- chalcopyrite CuAlTe<sub>2</sub>: r2SCAN meta-GGA ΔE<sub>f</sub> -0.42 eV/atom
- (001) Ba<sub>2</sub>TiO<sub>4</sub> surface (I4/mmm): r2SCAN meta-GGA surface energy per unit area 0.43 J/m2
- Zr<sub>2</sub>Co<sub>2</sub>Zn (Immm): r2SCAN meta-GGA mass density 7.67 g/cm^3, signed distance to the hull of all other phases (positive above) 43 meV per atom, atomisation energy per atom 4.72 eV/atom, D(E<sub>F</sub>) 0.57 per eV per atom
- La2Hf2O7 (Cmc21): r2SCAN meta-GGA ΔE<sub>f</sub> -3.81 eV/atom
- CaSb2F8 (C2/m): r²SCAN+rVV10 incompressibility 33 GPa
- K<sub>4</sub>ZrTe<sub>4</sub> (P4<sub>2</sub>/nmc): r²SCAN+rVV10 average volume per atom 41.4 A^3/atom
- CoPd<sub>8</sub> (I4/mmm): r2SCAN meta-GGA mass density 11.48 g/cm^3, signed distance to the hull of all other phases (positive above) -12 meV per atom, atomisation energy per atom 4.19 eV/atom, D(E<sub>F</sub>) 0.97 per eV per atom
- La<sub>3</sub>RuSi<sub>3</sub> (C2/m): r2SCAN meta-GGA incompressibility 69 GPa
- LiCoMnO<sub>4</sub> (Imma): r2SCAN meta-GGA average volume per atom 9.2 A^3/atom
- SrCeH<sub>4</sub> (P4/mmm): DFT (PBEsol) average volume per atom 14.4 A^3/atom
- Zn<sub>2</sub>SnSiP<sub>4</sub> (I-4): HSE06 hybrid DFT average volume per atom 20.9 A^3/atom
- AlNb<sub>3</sub>O<sub>9</sub> (C2/c): HSE06 hybrid DFT calculated smallest valence-to-conduction band separation at the same k-point 4.98 eV, calculated fundamental gap including spin–orbit effects 4.96 eV